| crystal | system | functional | remark | Arrhenius activation energy of molecular desorption (250 °C) [eV] | log10 of the rate constant of molecular desorption in s⁻¹ (150 °C) | log10 of the rate constant of molecular desorption in s⁻¹ (250 °C) | log10 of the rate constant of molecular desorption in s⁻¹ (350 °C) |
|---|---|---|---|---|---|---|---|
| methylated a-SiO<sub>2</sub> representing SiOCH, with surface densities of 2.8 nm⁻² for Si-CH<sub>3</sub> and 1.4 nm⁻² for OH | bis(ethylcyclopentadienyl)ruthenium adsorbed on a full inhibitor layer of butyltrihydroxysilane (bound by Si(nBu)(OH)3 → SiC4H11O3* + H*; 2.8 per nm²), slab cell with a surface area of 1.45 nm² | transition-state theory on rev-vdW-DF2//r2SCAN+rVV10 | not checked against measurements; one patch of a glass that a learned potential made; the slab may have a lower form; with estimated vibrations | 0.65 | 10.5 | 12.0 | 13.0 |